{"compound": "c-indium oxide", "system": "gallium–vacancy complex (Ga_In–V_In), 6-fold O-coordinated In site (mean distance 2.19 Å) and 6-fold O-coordinated In site (mean distance 2.19 Å), total magnetic moment 1 μB for q = 0 and 0 μB for q = -1", "method": "HSE06", "remark": "a lower electronic state was found; the host also self-traps holes; such barriers missed their lab check, and real ones can be far lower", "Marcus hole-capture barrier, q = -1 [eV]": 0.11}
{"compound": "monoclinic zirconia", "space_group": "P2_1/c, no. 14", "system": "niobium substitutional on zirconium (Nb_Zr), total spin moment of 0 μB in the +1 charge state and 1 μB in the 0 charge state", "method": "DD-r2SCAN", "remark": "such barriers missed their lab check, and real ones can be far lower", "Marcus activation energy for electron capture by the defect in charge state +1 [eV]": 0.24}
{"compound": "anatase titanium dioxide", "space_group": "I4_1/amd, no. 141", "system": "chromium substitutional on titanium (Cr_Ti), total spin moment of 2 μB in the +2 charge state and 1 μB in the +1 charge state", "method": "HSE06", "remark": "the same atoms are lower as another defect; the spin is unsure; other motions may carry the capture; from an extrapolated curve; such barriers missed their lab check, and real ones can be far lower", "Marcus activation energy for electron capture by the defect in charge state +2 [eV]": 0.58}
{"compound": "hexagonal lanthanum oxide", "system": "antimony substitutional on lanthanum (Sb_La), μ_tot(q = -1) = 1 μB, μ_tot(q = -2) = 0 μB, q = -1 in a metastable atomic configuration", "method": "DD-r2SCAN", "remark": "one charge is never the lowest (negative U); the host also self-traps holes; such barriers missed their lab check, and real ones can be far lower", "Marcus hole-capture barrier, q = -2 [eV]": 1.62}
{"compound": "baddeleyite-type hafnium oxide", "system": "silicon–tungsten complex (Si_Hf–W_Hf), total spin moment of 0 μB in the +2 charge state and 1 μB in the +1 charge state", "method": "r²SCAN", "remark": "such barriers missed their lab check, and real ones can be far lower", "Marcus activation energy for electron capture by the defect in charge state +2 [eV]": 0.42}
{"compound": "zinc-blende InP", "space_group": "F-43m", "system": "Na on In's site, net spin 0 μB at charge 0 and 1 μB at charge -1", "method": "HISS", "remark": "the spin is unsure; one vibration describes it poorly; from an extrapolated curve; such barriers missed their lab check, and real ones can be far lower", "Marcus activation energy for electron capture by the defect in charge state 0 [eV]": 0.01, "classical barrier to hole trapping by the defect in charge state -1, from configuration-coordinate curves [eV]": 0.68, "Marcus hole-capture barrier, q = -1 [eV]": 0.26}
{"compound": "HZO", "space_group": "Pc, no. 7", "system": "lanthanum–vacancy complex (La_Zr–V_O), on the O sublattice with 1 Hf and 2 Zr neighbours, average bond length 2.11 Å, total magnetization 1 μB for q = +2 and 0 μB for q = +1", "method": "HSE06", "remark": "the host also self-traps holes; from an extrapolated curve; such barriers missed their lab check, and real ones can be far lower", "Marcus hole-capture barrier, q = +1 [eV]": 0.13}
{"compound": "3C-silicon carbide", "system": "rhodium substitutional on silicon (Rh_Si), total spin moment of 0 μB in the +1 charge state and 1 μB in the 0 charge state", "method": "HISS", "remark": "the carrier changes its orbital on the way; such barriers missed their lab check, and real ones can be far lower", "Marcus activation energy for electron capture by the defect in charge state +1 [eV]": 0.19, "classical barrier to hole trapping by the defect in charge state 0, from configuration-coordinate curves [eV]": 2.22, "Marcus hole-capture barrier, q = 0 [eV]": 1.76}
{"compound": "diamond cubic silicon", "system": "arsenic–antimony complex (As_Si–Sb_Si), total spin moment of 0 μB in the +2 charge state and 1 μB in the +1 charge state", "method": "DD-r2SCAN", "remark": "the pair isn't bound at some charges; such barriers missed their lab check, and real ones can be far lower", "Marcus activation energy for electron capture by the defect in charge state +2 [eV]": 0.37, "classical barrier to hole trapping by the defect in charge state +1, from configuration-coordinate curves [eV]": 0.55, "Marcus hole-capture barrier, q = +1 [eV]": 1.18}
{"compound": "wurtzite aluminum nitride", "system": "native nitrogen interstitial (N_i), total spin moment of 1 μB in the 0 charge state and 0 μB in the -1 charge state", "method": "HISS", "remark": "other motions may carry the capture; such barriers missed their lab check, and real ones can be far lower", "Marcus activation energy for electron capture by the defect in charge state 0 [eV]": 0.73}
{"compound": "diamond (carbon)", "system": "substitutional oxygen impurity (O_C), total spin moment of 1 μB in the +1 charge state and 0 μB in the 0 charge state", "method": "r²SCAN", "remark": "the spin is unsure; may be a broken-symmetry spin state; other motions may carry the capture; the carrier moves to other atoms on the way, and a lower barrier may exist; such barriers missed their lab check, and real ones can be far lower", "Marcus activation energy for electron capture by the defect in charge state +1 [eV]": 1.67}
{"compound": "corundum (alumina)", "system": "cobalt substitutional on aluminum (Co_Al), μ_tot(q = 0) = 2 μB, μ_tot(q = -1) = 3 μB, q = 0 in a metastable atomic configuration", "method": "HISS", "remark": "a lower electronic state was found; such barriers missed their lab check, and real ones can be far lower", "Marcus hole-capture barrier, q = -1 [eV]": 0.33}
{"compound": "β-silicon nitride", "system": "boron–vacancy complex (B_Si–V_N), N site with Si coordination number 3 and average bond distance 1.73 Å, supercell moment 1 μB for charge +1, 0 μB for charge 0", "method": "r²SCAN", "remark": "one charge is never the lowest (negative U); from an extrapolated curve; such barriers missed their lab check, and real ones can be far lower", "Marcus activation energy for electron capture by the defect in charge state +1 [eV]": 1.88, "classical barrier to hole trapping by the defect in charge state 0, from configuration-coordinate curves [eV]": 0.26, "Marcus hole-capture barrier, q = 0 [eV]": 0.27}
{"compound": "beta-Ga2O3", "space_group": "C2/m", "system": "Ca on Ga's site next to a vacancy of Ga, on the Ga site with 4 O neighbours at a mean 1.84 Å and the Ga site with 6 O neighbours at a mean 2.00 Å, net spin 0 μB at charge -2 and 1 μB at charge -3, in a metastable form at charge -2", "method": "HISS", "remark": "one charge is never the lowest (negative U); may be a broken-symmetry spin state; the pair isn't bound at some charges; an unsure charge correction; the host also self-traps holes; such barriers missed their lab check, and real ones can be far lower", "Marcus hole-capture barrier, q = -3 [eV]": 0.11}
{"compound": "zirconium silicate", "space_group": "I4_1/amd, no. 141", "system": "nitrogen substitutional on oxygen (N_O), μ_tot(q = +2) = 1 μB, μ_tot(q = +1) = 0 μB, q = +2 in a metastable atomic configuration", "method": "DD-r2SCAN", "remark": "one charge is never the lowest (negative U); the same atoms are lower as another defect; such barriers missed their lab check, and real ones can be far lower", "Marcus hole-capture barrier, q = +1 [eV]": 0.01}
{"compound": "wurtzite gallium nitride", "space_group": "P6_3mc, no. 186", "system": "calcium–phosphorus complex (Ca_Ga–P_N), μ_tot(q = +3) = 0 μB, μ_tot(q = +2) = 1 μB, q = +2 in a metastable atomic configuration", "method": "HSE06", "remark": "it has rearranged away from the named sites; one charge is never the lowest (negative U); the same atoms are lower as another defect; a lower electronic state was found; the carrier changes its orbital on the way; one vibration describes it poorly; such barriers missed their lab check, and real ones can be far lower", "Marcus activation energy for electron capture by the defect in charge state +3 [eV]": 0.05, "classical barrier to hole trapping by the defect in charge state +2, from configuration-coordinate curves [eV]": 0.74, "Marcus hole-capture barrier, q = +2 [eV]": 0.16}
{"compound": "IGZO", "space_group": "P2/m, no. 10", "system": "tin–vacancy complex (Sn_Ga–V_In), cation-ordered structure, In site coordinated by 6 O, average distance 2.19 Å, total magnetic moment 2 μB for q = 0 and 1 μB for q = -1", "method": "HISS", "remark": "one charge is never the lowest (negative U); the same atoms are lower as another defect; such barriers missed their lab check, and real ones can be far lower", "Marcus activation energy for electron capture by the defect in charge state 0 [eV]": 0.23, "Marcus hole-capture barrier, q = -1 [eV]": 0.02}
{"compound": "sinoite (disilicon dinitride oxide)", "system": "boron substitutional on silicon (B_Si), total spin moment of 1 μB in the 0 charge state and 0 μB in the -1 charge state", "method": "HSE06", "remark": "such barriers missed their lab check, and real ones can be far lower", "Marcus hole-capture barrier, q = -1 [eV]": 0.01}
{"compound": "cubic cadmium telluride", "system": "cadmium monovacancy (V_Cd), total spin moment of 0 μB in the 0 charge state and 1 μB in the -1 charge state", "method": "HSE06", "remark": "one charge is never the lowest (negative U); one vibration describes it poorly; from an extrapolated curve; such barriers missed their lab check, and real ones can be far lower", "Marcus activation energy for electron capture by the defect in charge state 0 [eV]": 0.02, "classical barrier to hole trapping by the defect in charge state -1, from configuration-coordinate curves [eV]": 0.24, "Marcus hole-capture barrier, q = -1 [eV]": 0.06}
{"compound": "zinc-blende SiGe", "system": "boron–vacancy complex (B_Ge–V_Ge), atomically ordered alloy, net magnetization 1 μB/cell (q = 0), 0 μB/cell (q = -1)", "method": "DD-r2SCAN", "remark": "the same atoms are lower as another defect; the spin is unsure; a lower electronic state was found; other motions may carry the capture; from an extrapolated curve; such barriers missed their lab check, and real ones can be far lower", "Marcus activation energy for electron capture by the defect in charge state 0 [eV]": 0.12}
{"compound": "rutile germanium dioxide", "system": "palladium substitutional on germanium (Pd_Ge), total spin moment of 0 μB in the 0 charge state and 1 μB in the -1 charge state", "method": "HISS", "remark": "such barriers missed their lab check, and real ones can be far lower", "Marcus activation energy for electron capture by the defect in charge state 0 [eV]": 0.07, "classical barrier to hole trapping by the defect in charge state -1, from configuration-coordinate curves [eV]": 1.12, "Marcus hole-capture barrier, q = -1 [eV]": 0.89}
{"compound": "α-quartz silica", "system": "magnesium–vacancy complex (Mg_Si–V_O), μ_tot(q = +2) = 0 μB, μ_tot(q = +1) = 1 μB, q = +1 in a metastable atomic configuration", "method": "DD-r2SCAN", "remark": "it has rearranged away from the named sites; a lower electronic state was found; an unsure charge correction; one vibration describes it poorly; such barriers missed their lab check, and real ones can be far lower", "Marcus activation energy for electron capture by the defect in charge state +2 [eV]": 0.26, "classical barrier to hole trapping by the defect in charge state +1, from configuration-coordinate curves [eV]": 0.48, "Marcus hole-capture barrier, q = +1 [eV]": 0.18}
{"compound": "zincite (zinc oxide)", "system": "copper–vacancy complex (Cu_Zn–V_Zn), total spin moment of 3 μB in the 0 charge state and 2 μB in the -1 charge state", "method": "HISS", "remark": "such barriers missed their lab check, and real ones can be far lower", "Marcus activation energy for electron capture by the defect in charge state 0 [eV]": 0.36, "Marcus hole-capture barrier, q = -1 [eV]": 0.02}
{"compound": "CuAu-type InGaAs2", "system": "palladium substitutional on gallium (Pd_Ga), total spin moment of 0 μB in the +1 charge state and 1 μB in the 0 charge state", "method": "HSE06", "remark": "such barriers missed their lab check, and real ones can be far lower", "Marcus activation energy for electron capture by the defect in charge state +1 [eV]": 1.24, "classical barrier to hole trapping by the defect in charge state 0, from configuration-coordinate curves [eV]": 0.00, "Marcus hole-capture barrier, q = 0 [eV]": 0.00}